formula	symmetry	case	method	remark	formation enthalpy [eV]
Ag2La5Sb	I4/mcm, no. 140	neutral interstitial N atom (N_i), 32-atom cell, from the pure elements	DFT (r2SCAN)	-	-2.95
ordered Ge0.2Si0.8O2	F222, no. 22	neutral Si vacancy (V_Si), 30-atom cell, from the pure elements	SCAN	doubtful: it includes the strain energy of another functional's geometry	14.17
RuMn3S6	R-3	neutral Mn vacancy (site 2 of 2), 30-atom cell, from the pure elements	hybrid DFT (HSE06)	not the ground state; doubtful: it includes the strain energy of another functional's geometry	1.98
CuIr3La2P4	P-4m2, no. 115	neutral antisite Cu on the La sublattice (Cu_La), 30-atom cell, from the pure elements	DFT (r2SCAN)	-	4.96
Cd2Mg2Se3Te	Cm, no. 8	neutral Cd vacancy (V_Cd) (next to 2 Se and 2 Te), 32-atom cell, from the pure elements	hybrid DFT (HSE06)	-	3.00
HfPdGe	P63mc	neutral Ge-on-Pd antisite, 36-atom cell, from the pure elements	hybrid DFT (HSE06)	doubtful: it includes the strain energy of another functional's geometry	2.98
Sc5Ge2Te2	Cmce, no. 64	neutral Te vacancy (V_Te), 36-atom cell, from the pure elements	DFT-LDA	doubtful: it includes the strain energy of another functional's geometry	4.39
SnSi3C2Ge2	Fmm2, no. 42	neutral Si vacancy (V_Si) (site 1 of 2), 32-atom cell, from the pure elements	DFT (PBEsol)	-	0.92